Computed values

Compound; Symmetry; Theory; Result; experiment
rhombohedral La4Zr3O12; R-3, No. 148; MACE-MPA-0 (machine-learned potential); "c44 70.80 GPa; ν_VRH 0.288; longitudinal wave speed cL in a polycrystal 5.965 km/s; vt (polycrystal) 3.253 km/s; Debye temperature from elastic constants 447.1 K"; -
tetragonal SiGe3; P-4m2, No. 115; LDA; "c44 71.24 GPa; ν_VRH 0.203; estimated Vickers hardness (empirical correlation) 8.898 GPa; longitudinal wave speed cL in a polycrystal 5.726 km/s; vt (polycrystal) 3.497 km/s; Debye temperature from elastic constants 415.5 K"; -
β-CdIn2Se4; I-4, No. 82; MACE-MPA-0 (machine-learned potential); "c44 19.72 GPa; ν_VRH 0.283; longitudinal wave speed cL in a polycrystal 2.944 km/s; vt (polycrystal) 1.618 km/s; Debye temperature from elastic constants 171.7 K"; -
cassiterite (SnO2); -; PET-OMAD-S (machine-learned potential); "c44 87.45 GPa; ν_VRH 0.343; longitudinal wave speed cL in a polycrystal 6.250 km/s; vt (polycrystal) 3.055 km/s; Debye temperature from elastic constants 444.0 K"; C44 = 103.1 GPa (cassiterite (rutile structure), 298 K), Poisson's ratio = 0.294 (rutile, 298 K, Hill average from single-crystal constants, ultrasonic pulse), longitudinal speed of sound = 7.02 km/s (rutile), transverse speed of sound = 3.84 km/s (rutile), Debye temperature = 570 K